DFT results

- WCr7 (R-3m), neutral H interstitial, 32-atom cell, Cr-rich: r²SCAN (remark: doubtful: the cells may be in different spin or electronic states, so their differences needn't come from the stated change) defect formation energy -4.02 eV
- Au1 C2 Cr4 Ga1 (No. 187), neutral C-site vacancy, 32-atom cell, from the pure elements: SevenNet-l3i5 (machine-learned potential) defect formation energy 1.22 eV
- La2 Pd1 Ru1 (No. 225), neutral Ru-on-La antisite, 32-atom cell, from the pure elements: r²SCAN (remark: doubtful) defect formation energy 2.44 eV
- ordered Hg₀.₄Zn₀.₆Se (No. 8), neutral native Se interstitial, 30-atom cell, from the pure elements: HSE defect formation energy 1.82 eV